Relaxed structures from a DFT study of Ni on Ga's site at the Ga core of the Frank partial of vacancy type in GaAs (F-43m)

They can include metastable forms and reference structures, such as a clean host or a free molecule. Learned potentials proposed many of the starting structures, and made any amorphous part.

The defect in the dipole's cell (As308Ga307Ni, charge +1, net moment 0.1 μB), relaxed in r2SCAN:
616
Lattice="21.3215 -21.2769 -1.8854 20.0624 21.2769 1.9412 0 0 16.0337" pbc="T T T"
As 23.973 -11.871 0.05
Ga 26.292 -11.026 0.027
As 26.3 -8.561 0.032
Ga 28.542 -7.55 0.005
As 33.055 -7.408 0.032
Ga 7.866 -6.647 0.043
As 28.504 -5.112 0.022
Ga 24.009 -4.552 0.041
As 7.916 -4.177 0.031
As 35.275 -3.72 0.049
Ga 10.278 -3.622 -0.031
Ga 30.449 -3.56 0.032
Ga 3.356 -2.96 0.03
As 24.137 -2.121 0.039
Ni 29.016 -1.591 0.04
Ga 26.404 -1.231 0.021
As 3.502 -0.475 0.042
As 37.723 -0.358 0.048
As 19.111 -18.346 0.091
Ga 21.498 -17.582 0.093
As 21.586 -15.119 0.072
Ga 23.943 -14.336 0.059
Ga 16.941 -14.117 0.077
As 16.996 -11.649 0.071
Ga 19.343 -10.958 0.066
Ga 12.43 -10.415 0.078
As 19.375 -8.506 0.064
As 12.444 -7.958 0.09
Ga 21.698 -7.761 0.053
Ga 14.813 -7.396 0.06
Ga 35.273 -6.239 0.051
As 21.706 -5.314 0.054
As 14.845 -4.962 0.062
Ga 17.191 -4.33 0.068
Ga 37.639 -2.852 0.054
As 17.248 -1.909 0.089
Ga 19.566 -1.175 0.068
Ga 12.703 -0.595 0.095
Ga 14.954 2.124 0.217
As 12.601 1.738 0.868
Ga 9.47 7.581 1.785
As 7.361 6.188 1.938
As 14.09 7.671 1.924
As 9.531 10.045 1.875
As 16.307 11.033 1.949
Ga 11.674 11.367 1.912
Ga 27.459 -14.286 2.032
As 27.473 -11.781 2.038
Ga 29.68 -10.605 2.008
As 29.75 -8.131 2.024
Ga 25.144 -7.779 2.042
Ga 31.847 -6.705 2.011
As 31.83 -4.145 1.994
As 4.508 -3.841 2.032
Ga 6.896 -3.171 2.034
Ga 34.054 -2.897 2.043
Ga 23.012 -1.256 2.043
As 7.177 -0.656 2.023
As 34.081 -0.3 2.04
Ga 4.817 0.314 2.021
Ga 31.839 0.912 1.965
As 22.997 1.172 2.041
Ga 25.309 1.94 2.026
As 4.972 2.817 2.01
As 32.147 3.417 2.006
Ga 7.377 3.608 2.017
Ga 34.53 4.001 2.021
As 25.311 4.348 2.021
As 18.538 4.524 2.043
Ga 27.667 4.889 2.01
Ga 20.828 5.301 2.025
As 34.645 6.494 2.013
As 27.731 7.331 2
As 20.847 7.739 1.992
Ga 30.107 7.846 2.007
Ga 23.163 8.475 1.995
Ga 16.339 8.591 1.962
As 30.124 10.307 1.999
As 23.189 10.918 1.981
Ga 25.53 11.594 1.988
Ga 18.615 11.867 1.964
As 25.564 14.042 1.977
As 18.638 14.322 1.954
Ga 20.979 15.102 1.965
As 21.048 17.561 1.958
As 22.685 -18.41 2.102
Ga 17.94 -17.497 2.093
As 25.12 -15.148 2.066
As 18.063 -15.018 2.081
Ga 20.424 -14.284 2.077
As 20.476 -11.821 2.069
As 13.545 -11.348 2.071
Ga 22.812 -11.053 2.056
Ga 15.898 -10.726 2.074
As 22.835 -8.595 2.055
As 15.92 -8.273 2.075
As 8.959 -7.575 2.055
Ga 18.268 -7.627 2.069
Ga 11.309 -6.969 2.064
As 25.129 -5.332 2.051
As 18.292 -5.189 2.072
As 11.325 -4.484 2.07
Ga 20.608 -4.457 2.06
Ga 27.379 -4.406 2.052
Ga 13.733 -4.116 2.068
As 20.699 -2.021 2.06
As 27.748 -1.991 2.071
As 13.707 -1.72 2.076
Ga 16.085 -1.073 2.081
Ga 38.96 0.451 2.051
As 16.256 1.321 2.093
Ga 18.526 2.094 2.061
Ga 13.992 5.275 2.127
As 11.568 4.756 2.538
As 12.746 1.503 3.386
As 10.849 6.896 3.661
Ga 12.893 8.299 3.904
As 12.886 10.737 3.919
As 15.146 14.26 3.941
As 17.505 17.598 3.947
As 19.977 20.874 3.949
Ga 26.274 -11.044 4.046
As 26.28 -8.585 4.049
As 12.447 -7.944 4.046
Ga 28.51 -7.585 4.033
As 33.05 -7.411 4.013
As 28.504 -5.189 4.045
Ga 30.555 -3.87 4.049
As 35.277 -3.725 4.04
Ga 3.357 -2.965 4.028
Ga 29.521 -1.691 4.028
Ga 26.373 -1.238 4.048
As 3.508 -0.48 4
Ga 1.169 0.393 3.995
As 30.545 0.484 4.03
Ga 35.37 0.513 4.035
As 26.405 1.143 4.045
Ga 21.867 2.013 4.046
Ga 15.041 2.12 4.028
As 8.556 2.613 4.045
As 35.621 3.041 4.032
Ga 3.752 3.65 3.995
As 21.919 4.448 4.035
Ga 31.131 4.447 4.024
Ga 24.229 5.184 4.039
Ga 17.433 5.351 4.046
As 31.213 6.913 4.013
Ga 33.576 7.466 4.018
As 24.274 7.614 4
As 17.439 7.783 3.986
Ga 26.618 8.257 3.983
Ga 19.738 8.586 3.997
As 26.645 10.694 3.985
As 19.75 11.033 3.975
Ga 29.018 11.24 4
Ga 15.132 11.784 3.95
Ga 22.078 11.793 3.983
As 22.122 14.249 3.972
Ga 24.476 14.962 3.983
Ga 17.468 15.131 3.955
Ga 19.875 18.397 3.957
As 19.111 -18.347 4.101
Ga 21.498 -17.588 4.106
As 21.582 -15.124 4.085
Ga 23.937 -14.346 4.074
Ga 16.946 -14.114 4.083
As 23.96 -11.881 4.063
As 17 -11.648 4.076
Ga 19.346 -10.957 4.073
Ga 12.438 -10.401 4.06
As 19.377 -8.505 4.071
Ga 21.7 -7.762 4.061
Ga 14.813 -7.375 4.085
Ga 7.859 -6.644 4.06
Ga 35.271 -6.245 4.051
As 21.703 -5.316 4.065
As 14.837 -4.937 4.095
Ga 24.002 -4.549 4.057
Ga 17.188 -4.325 4.078
As 7.901 -4.17 4.063
Ga 37.64 -2.849 4.059
As 24.106 -2.117 4.057
As 17.248 -1.905 4.066
Ga 19.565 -1.168 4.053
Ga 12.708 -0.785 4.134
As 37.719 -0.355 4.053
Ga 8.25 0.11 4.147
As 19.565 1.263 4.091
As 28.739 4.104 4.05
As 15.169 4.515 4.087
Ga 10.268 -3.646 4.177
Ga 11.028 3.098 4.25
As 10.354 -1.227 4.815
Ga 28.624 1.811 4.799
Ga 9.555 7.338 5.783
As 9.596 9.895 5.825
As 7.349 6.15 5.899
As 13.991 7.541 5.937
Ga 11.67 11.353 5.909
Ga 27.494 -14.313 6.047
As 27.489 -11.806 6.036
Ga 29.714 -10.667 5.956
As 29.775 -8.189 6.005
Ga 31.886 -6.769 6.036
Ga 27.404 -4.383 6.049
As 31.891 -4.251 6.049
As 4.471 -3.858 6.042
As 34.136 -0.335 6.047
Ga 4.67 0.335 6.03
Ga 31.94 0.863 6.032
Ga 25.229 1.908 6.038
As 4.955 2.819 5.999
As 32.159 3.401 6.028
Ga 7.377 3.6 6.016
Ga 34.531 4.013 6.034
As 25.345 4.336 6.029
Ga 27.677 5.05 6.031
Ga 20.813 5.29 6.041
As 34.651 6.502 6.026
As 27.714 7.448 6.014
As 20.859 7.732 5.998
Ga 30.113 7.867 6.012
Ga 16.251 8.524 5.979
Ga 23.173 8.475 6.003
As 30.133 10.323 6.006
As 23.19 10.916 5.989
As 16.281 10.986 5.961
Ga 25.536 11.574 5.996
Ga 18.593 11.844 5.974
As 25.564 14.028 5.99
As 18.628 14.306 5.963
Ga 20.971 15.093 5.972
As 21.046 17.555 5.962
As 22.695 -18.41 6.114
Ga 17.941 -17.495 6.101
As 25.138 -15.151 6.075
As 18.061 -15.015 6.09
Ga 20.421 -14.283 6.086
As 20.476 -11.819 6.078
As 13.536 -11.324 6.078
Ga 22.81 -11.049 6.068
Ga 15.898 -10.737 6.08
As 22.836 -8.59 6.066
As 15.921 -8.29 6.078
Ga 25.145 -7.769 6.053
As 8.974 -7.583 6.061
Ga 18.266 -7.632 6.076
Ga 11.358 -7.098 6.077
As 25.148 -5.319 6.056
As 18.285 -5.196 6.079
As 11.41 -4.669 6.084
Ga 20.599 -4.463 6.068
Ga 13.745 -4.012 6.101
Ga 6.837 -3.172 6.064
Ga 34.082 -2.939 6.052
As 20.659 -2.029 6.068
As 27.74 -1.957 6.057
As 13.858 -1.567 6.141
Ga 22.971 -1.261 6.055
Ga 16.207 -1.029 6.087
As 6.928 -0.641 6.083
Ga 38.968 0.449 6.058
As 22.947 1.165 6.051
As 16.056 1.375 6.135
Ga 18.391 2.11 6.079
As 18.51 4.536 6.07
Ga 13.896 5.09 6.073
As 12.109 3.444 6.384
As 10.385 -1.191 7.343
Ga 28.622 1.817 7.273
As 10.703 6.876 7.84
Ga 12.822 8.226 7.929
As 12.861 10.695 7.923
As 15.136 14.252 7.945
Ga 26.287 -11.045 8.044
As 26.29 -8.588 8.049
Ga 28.536 -7.619 8.023
As 33.068 -7.438 8.048
As 28.511 -5.212 8.038
As 7.916 -4.178 8.048
Ga 10.279 -3.622 7.985
Ga 3.355 -2.961 8.046
Ga 26.356 -1.226 8.036
Ga 8.336 0.205 7.963
Ga 1.167 0.394 8.034
As 30.543 0.486 8.033
As 26.403 1.153 8.035
As 8.588 2.823 8.044
As 35.623 3.04 8.038
Ga 3.772 3.649 8.004
As 28.74 4.111 8.018
As 21.925 4.447 8.041
Ga 31.131 4.467 8.018
Ga 24.231 5.185 8.017
As 31.213 6.927 8.018
Ga 33.575 7.485 8.024
As 24.273 7.615 8.014
As 17.446 7.784 7.982
Ga 26.616 8.261 8.037
Ga 19.743 8.582 7.992
As 26.642 10.695 8.014
As 19.749 11.029 7.981
Ga 29.015 11.236 8.011
Ga 15.108 11.769 7.954
Ga 22.075 11.788 7.99
As 22.112 14.242 7.98
Ga 24.462 14.949 7.988
Ga 17.462 15.129 7.961
As 17.506 17.599 7.953
Ga 19.881 18.399 7.963
As 20.002 20.877 7.955
As 19.111 -18.347 8.107
Ga 21.496 -17.584 8.11
As 21.584 -15.121 8.089
Ga 23.941 -14.343 8.076
Ga 16.948 -14.109 8.094
As 23.968 -11.879 8.067
As 17 -11.643 8.088
Ga 19.346 -10.955 8.082
Ga 12.431 -10.414 8.096
As 19.375 -8.504 8.081
As 12.444 -7.956 8.107
Ga 21.698 -7.76 8.07
Ga 14.813 -7.396 8.077
Ga 7.866 -6.648 8.06
Ga 35.278 -6.253 8.067
As 21.705 -5.314 8.071
As 14.843 -4.962 8.079
Ga 24.006 -4.548 8.058
Ga 17.189 -4.329 8.085
Ga 30.551 -3.877 8.051
As 35.285 -3.73 8.065
Ga 37.645 -2.851 8.071
As 24.096 -2.115 8.056
As 17.244 -1.909 8.107
Ga 29.527 -1.699 8.054
Ga 19.56 -1.172 8.085
Ga 12.704 -0.595 8.112
As 3.503 -0.476 8.058
As 37.72 -0.357 8.063
Ga 35.372 0.512 8.058
As 19.569 1.258 8.054
Ga 21.869 2.013 8.057
As 15.109 4.533 8.118
Ga 17.389 5.353 8.079
Ga 14.954 2.126 8.234
Ga 10.728 4.365 8.159
As 12.601 1.738 8.886
Ga 9.47 7.573 9.803
As 14.082 7.681 9.94
As 9.533 10.032 9.892
Ga 11.679 11.347 9.928
Ga 29.685 -10.623 10.03
As 29.763 -8.16 10.045
Ga 27.406 -4.391 10.038
As 4.507 -3.841 10.049
As 27.72 -1.961 10.033
As 7.177 -0.656 10.04
Ga 4.817 0.314 10.037
Ga 31.888 0.981 10.039
As 4.972 2.816 10.026
As 32.162 3.464 10.039
Ga 7.377 3.605 10.033
Ga 34.546 4.022 10.04
As 25.306 4.354 10.041
Ga 27.657 4.906 10.048
Ga 20.829 5.301 10.044
As 7.361 6.183 9.954
As 34.653 6.51 10.03
As 27.729 7.342 10.027
As 20.847 7.74 10.01
Ga 30.109 7.846 10.029
Ga 23.163 8.475 10.014
Ga 16.335 8.592 9.978
As 30.125 10.307 10.018
As 23.189 10.918 10
As 16.302 11.034 9.965
Ga 25.532 11.59 10.01
Ga 18.611 11.867 9.98
As 25.565 14.04 9.997
As 18.634 14.322 9.971
Ga 20.977 15.101 9.982
As 21.046 17.56 9.975
As 22.684 -18.411 10.119
Ga 17.942 -17.496 10.111
As 25.12 -15.151 10.083
As 18.063 -15.018 10.098
Ga 20.424 -14.284 10.095
Ga 27.46 -14.292 10.051
As 20.477 -11.82 10.085
As 27.474 -11.79 10.056
As 13.544 -11.349 10.089
Ga 22.814 -11.052 10.073
Ga 15.898 -10.727 10.092
As 22.837 -8.593 10.07
As 15.918 -8.274 10.092
Ga 25.147 -7.774 10.054
As 8.959 -7.576 10.072
Ga 18.267 -7.629 10.085
Ga 11.309 -6.97 10.082
Ga 31.888 -6.772 10.058
As 25.148 -5.323 10.057
As 18.288 -5.19 10.089
As 11.324 -4.485 10.088
Ga 20.603 -4.458 10.075
As 31.892 -4.258 10.052
Ga 13.733 -4.117 10.086
Ga 6.896 -3.171 10.05
Ga 34.067 -2.924 10.063
As 20.687 -2.021 10.079
As 13.707 -1.72 10.094
Ga 22.994 -1.25 10.064
Ga 16.084 -1.073 10.1
As 34.081 -0.306 10.053
Ga 38.961 0.451 10.066
As 22.994 1.176 10.062
As 16.256 1.321 10.111
Ga 25.305 1.946 10.054
Ga 18.525 2.094 10.08
As 18.538 4.525 10.061
Ga 13.99 5.283 10.142
As 11.568 4.756 10.554
As 12.745 1.502 11.404
As 10.847 6.895 11.682
Ga 12.889 8.302 11.927
As 12.879 10.741 11.95
Ga 28.509 -7.586 12.036
As 28.502 -5.191 12.046
Ga 30.556 -3.874 12.049
Ga 3.356 -2.964 12.045
Ga 29.518 -1.7 12.023
As 3.507 -0.48 12.017
Ga 1.169 0.393 12.012
As 30.56 0.467 12.044
Ga 35.376 0.514 12.047
Ga 15.04 2.122 12.044
As 35.622 3.042 12.048
Ga 3.752 3.648 12.012
As 31.213 6.911 12.038
Ga 33.576 7.464 12.039
As 24.275 7.615 12.02
As 17.437 7.784 12.003
Ga 26.622 8.248 12.018
Ga 19.736 8.586 12.014
As 26.646 10.688 12.01
As 19.748 11.034 11.991
Ga 29.018 11.238 12.018
Ga 15.128 11.782 11.97
Ga 22.076 11.793 12
As 22.12 14.249 11.989
As 15.143 14.258 11.964
Ga 24.475 14.962 12
Ga 17.466 15.13 11.974
As 17.504 17.598 11.966
Ga 19.874 18.396 11.974
As 19.977 20.873 11.964
As 19.112 -18.348 12.118
Ga 21.498 -17.588 12.123
As 21.582 -15.125 12.102
Ga 23.937 -14.347 12.091
Ga 16.94 -14.122 12.1
As 23.96 -11.882 12.08
As 16.996 -11.654 12.093
Ga 19.344 -10.96 12.09
Ga 26.273 -11.045 12.06
Ga 12.436 -10.406 12.079
As 26.279 -8.586 12.061
As 19.375 -8.509 12.087
As 12.445 -7.948 12.063
Ga 21.699 -7.764 12.076
Ga 14.811 -7.378 12.102
As 33.051 -7.414 12.086
Ga 7.859 -6.644 12.076
Ga 35.271 -6.247 12.078
As 21.702 -5.318 12.076
As 14.835 -4.939 12.112
Ga 24.001 -4.551 12.057
Ga 17.187 -4.327 12.095
As 7.901 -4.17 12.08
As 35.278 -3.727 12.071
Ga 37.641 -2.85 12.08
As 24.106 -2.119 12.066
As 17.248 -1.906 12.086
Ga 19.565 -1.169 12.077
Ga 26.374 -1.24 12.062
As 37.722 -0.356 12.067
As 26.414 1.143 12.064
As 19.564 1.262 12.11
Ga 21.866 2.012 12.068
As 8.556 2.613 12.062
As 28.744 4.08 12.07
As 21.918 4.447 12.056
Ga 31.133 4.445 12.069
As 15.166 4.518 12.103
Ga 24.227 5.186 12.061
Ga 17.432 5.351 12.063
Ga 10.268 -3.647 12.194
Ga 12.708 -0.785 12.153
Ga 8.249 0.109 12.164
Ga 11.027 3.097 12.267
As 10.354 -1.227 12.832
Ga 28.642 1.785 12.834
Ga 9.555 7.338 13.807
As 7.349 6.15 13.919
As 9.596 9.895 13.855
Ga 29.71 -10.649 13.978
As 29.765 -8.16 14.026
Ga 27.377 -4.396 14.035
As 27.771 -1.985 14.017
Ga 4.67 0.336 14.047
As 4.955 2.819 14.016
Ga 7.377 3.6 14.035
As 25.346 4.331 14.047
As 34.644 6.487 14.044
As 27.72 7.408 14.042
As 13.99 7.542 13.958
As 20.858 7.732 14.015
Ga 30.111 7.862 14.033
Ga 16.25 8.524 13.998
Ga 23.172 8.475 14.021
As 30.13 10.319 14.025
As 23.19 10.917 14.006
As 16.28 10.987 13.979
Ga 11.671 11.351 13.955
Ga 25.536 11.574 14.014
Ga 18.592 11.845 13.992
As 25.563 14.029 14.007
As 18.627 14.306 13.98
Ga 20.971 15.094 13.989
As 21.045 17.556 13.979
As 22.696 -18.409 14.131
Ga 17.939 -17.497 14.119
As 25.139 -15.149 14.092
As 18.059 -15.018 14.107
Ga 20.419 -14.284 14.103
Ga 27.494 -14.308 14.065
As 20.474 -11.82 14.095
As 27.488 -11.798 14.054
As 13.532 -11.333 14.096
Ga 22.808 -11.051 14.084
Ga 15.895 -10.742 14.097
As 22.833 -8.593 14.081
As 15.919 -8.294 14.095
Ga 25.14 -7.775 14.065
As 8.973 -7.583 14.078
Ga 18.265 -7.635 14.093
Ga 11.358 -7.099 14.095
Ga 31.848 -6.705 14.081
As 25.129 -5.327 14.062
As 18.287 -5.198 14.096
As 11.41 -4.67 14.101
Ga 20.603 -4.465 14.083
As 31.832 -4.144 14.107
Ga 13.745 -4.013 14.118
As 4.471 -3.856 14.058
Ga 6.837 -3.172 14.081
Ga 34.071 -2.917 14.071
As 20.671 -2.031 14.087
Ga 22.99 -1.269 14.076
Ga 16.206 -1.03 14.106
As 6.927 -0.64 14.101
As 34.153 -0.333 14.059
Ga 38.968 0.449 14.075
Ga 31.921 0.792 14.085
As 22.952 1.159 14.068
Ga 25.233 1.903 14.053
Ga 18.39 2.109 14.097
As 32.148 3.358 14.061
Ga 34.519 3.993 14.054
As 18.508 4.536 14.087
Ga 27.693 4.997 14.07
Ga 13.895 5.091 14.091
Ga 20.811 5.29 14.059
As 13.857 -1.568 14.159
As 16.055 1.375 14.151
As 12.107 3.447 14.4
Ga 28.698 1.672 15.315
As 10.384 -1.192 15.36
As 10.704 6.875 15.861
Ga 8.336 0.205 15.981
As 30.551 0.154 16.036
As 26.41 1.145 16.042
Ga 3.772 3.65 16.022
As 28.759 4.011 16.045
Ga 31.132 4.45 16.036
Ga 24.232 5.181 16.034
As 31.206 6.913 16.035
Ga 33.569 7.473 16.042
As 24.273 7.612 16.03
As 17.447 7.783 15.998
Ga 12.824 8.222 15.955
Ga 26.618 8.254 16.05
Ga 19.743 8.583 16.009
As 12.868 10.689 15.956
As 26.641 10.69 16.029
As 19.75 11.03 15.997
Ga 29.013 11.236 16.027
Ga 15.111 11.77 15.975
Ga 22.075 11.789 16.007
As 22.112 14.243 15.997
As 15.139 14.254 15.97
Ga 24.462 14.951 16.004
Ga 17.464 15.129 15.98
As 17.507 17.599 15.973
Ga 19.881 18.4 15.981
As 20.002 20.877 15.973
Ga 1.167 0.395 16.052
Ga 35.375 0.507 16.078
As 19.571 1.256 16.07
Ga 21.871 2.01 16.071
As 8.588 2.823 16.062
As 35.624 3.033 16.056
As 21.925 4.445 16.058
As 15.109 4.53 16.134
Ga 17.388 5.353 16.096
Ga 10.727 4.364 16.178
